First-principles data

According to r2SCAN+rVV10, monoclinic InBi2 (No. 11) has an In 5s projected DOS at the Fermi level (states/eV per In atom) of 0.082, an In 5p projected DOS at the Fermi level (states/eV per In atom) of 0.20, a Bi 6s projected DOS at the Fermi level (states/eV per Bi atom) of 0.021 and a Bi 6p projected DOS at the Fermi level (states/eV per Bi atom) of 0.32.
At the r2SCAN+rVV10 level, Y5Sb4S (I4/m) shows an Y 4d projected DOS at the Fermi level (states/eV per Y atom) of 0.33, a Sb 5s projected DOS at the Fermi level (states/eV per Sb atom) of 0.002, a Sb 5p projected DOS at the Fermi level (states/eV per Sb atom) of 0.074 and a S 3p projected DOS at the Fermi level (states/eV per S atom) of 0.031.
At the r2SCAN meta-GGA level, rhombohedral YbCmO4 (No. 166) shows an Yb 5d projected DOS at the Fermi level (states/eV per Yb atom) of 0.054, an Yb 4f projected DOS at the Fermi level (states/eV per Yb atom) of 0.49, a Cm 6d partial density of states at the Fermi level per eV per Cm atom of 0.029, a Cm 5f partial density of states at the Fermi level per eV per Cm atom of 1.04 and an O 2p projected DOS at the Fermi level (states/eV per O atom) of 0.60.
According to r2SCAN meta-GGA, hexagonal Hf3Ti3GaSb2 (No. 189) has a Hf 5d projected DOS at the Fermi level (states/eV per Hf atom) of 0.37, a Ti 3d projected DOS at the Fermi level (states/eV per Ti atom) of 0.38, a Ga 4s projected DOS at the Fermi level (states/eV per Ga atom) of 0.003, a Ga 4p projected DOS at the Fermi level (states/eV per Ga atom) of 0.036, a Sb 5s projected DOS at the Fermi level (states/eV per Sb atom) of 0.002 and a Sb 5p projected DOS at the Fermi level (states/eV per Sb atom) of 0.034.
According to r2SCAN meta-GGA, hexagonal SrMg2Pt3 (No. 191) has a Sr 4d projected DOS at the Fermi level (states/eV per Sr atom) of 0.46 and a Pt 5d projected DOS at the Fermi level (states/eV per Pt atom) of 0.25.
At the r2SCAN meta-GGA level, tetragonal TiRh4Al3 (No. 123) shows a Ti 3d projected DOS at the Fermi level (states/eV per Ti atom) of 0.79, a Rh 4d projected DOS at the Fermi level (states/eV per Rh atom) of 0.59 and an Al 3p projected DOS at the Fermi level (states/eV per Al atom) of 0.22.
According to r2SCAN meta-GGA, Hf3RuAl3Ge2 (P-62m) has a Hf 5d projected DOS at the Fermi level (states/eV per Hf atom) of 0.97, a Ru 4d projected DOS at the Fermi level (states/eV per Ru atom) of 0.56, an Al 3p projected DOS at the Fermi level (states/eV per Al atom) of 0.18, a Ge 4s projected DOS at the Fermi level (states/eV per Ge atom) of 0.012 and a Ge 4p projected DOS at the Fermi level (states/eV per Ge atom) of 0.10.
According to r2SCAN meta-GGA, monoclinic Ni3Sb2S2 (No. 12) has a Ni 3d projected DOS at the Fermi level (states/eV per Ni atom) of 0.28, a Sb 5s projected DOS at the Fermi level (states/eV per Sb atom) of 0.031, a Sb 5p projected DOS at the Fermi level (states/eV per Sb atom) of 0.30 and a S 3p projected DOS at the Fermi level (states/eV per S atom) of 0.18.
According to r2SCAN meta-GGA, orthorhombic La3CuAu2 (No. 65) has a La 5d projected DOS at the Fermi level (states/eV per La atom) of 0.93, a La 4f projected DOS at the Fermi level (states/eV per La atom) of 0.13, a Cu 3d projected DOS at the Fermi level (states/eV per Cu atom) of 0.11 and an Au 5d projected DOS at the Fermi level (states/eV per Au atom) of 0.098.
At the r2SCAN meta-GGA level, A15 Nb3In shows a Nb 4d projected DOS at the Fermi level (states/eV per Nb atom) of 1.81, an In 5s projected DOS at the Fermi level (states/eV per In atom) of 0.043 and an In 5p projected DOS at the Fermi level (states/eV per In atom) of 0.49.
According to r2SCAN+rVV10, monoclinic BaZrZnAs3 (No. 11) has a Ba 5d projected DOS at the Fermi level (states/eV per Ba atom) of 0.13, a Zr 4d projected DOS at the Fermi level (states/eV per Zr atom) of 0.23, a Zn 3d projected DOS at the Fermi level (states/eV per Zn atom) of 0.024, an As 4s projected DOS at the Fermi level (states/eV per As atom) of 0.009 and an As 4p projected DOS at the Fermi level (states/eV per As atom) of 0.62.
According to r2SCAN meta-GGA, monoclinic In3Ga2Sn4 (No. 15) has an In 5s projected DOS at the Fermi level (states/eV per In atom) of 0.087, an In 5p projected DOS at the Fermi level (states/eV per In atom) of 0.26, a Ga 4s projected DOS at the Fermi level (states/eV per Ga atom) of 0.062, a Ga 4p projected DOS at the Fermi level (states/eV per Ga atom) of 0.25, a Sn 5s projected DOS at the Fermi level (states/eV per Sn atom) of 0.057 and a Sn 5p projected DOS at the Fermi level (states/eV per Sn atom) of 0.32.
At the r2SCAN+rVV10 level, monoclinic La4PdSe3 (No. 13) shows a La 5d projected DOS at the Fermi level (states/eV per La atom) of 0.76, a La 4f projected DOS at the Fermi level (states/eV per La atom) of 0.092, a Pd 4d projected DOS at the Fermi level (states/eV per Pd atom) of 0.082 and a Se 4p projected DOS at the Fermi level (states/eV per Se atom) of 0.054.
According to r2SCAN meta-GGA, triclinic NbRh4Pt2 (No. 1) has a Nb 4d projected DOS at the Fermi level (states/eV per Nb atom) of 0.43, a Rh 4d projected DOS at the Fermi level (states/eV per Rh atom) of 1.37 and a Pt 5d projected DOS at the Fermi level (states/eV per Pt atom) of 0.85.
At the r2SCAN meta-GGA level, orthorhombic TaVNi (No. 38) shows a Ta 5d projected DOS at the Fermi level (states/eV per Ta atom) of 0.83, a V 3d projected DOS at the Fermi level (states/eV per V atom) of 0.94 and a Ni 3d projected DOS at the Fermi level (states/eV per Ni atom) of 0.60.
According to r2SCAN meta-GGA, rhombohedral PdPtAu2 (No. 160) has a Pd 4d projected DOS at the Fermi level (states/eV per Pd atom) of 0.84, a Pt 5d projected DOS at the Fermi level (states/eV per Pt atom) of 0.65 and an Au 5d projected DOS at the Fermi level (states/eV per Au atom) of 0.087.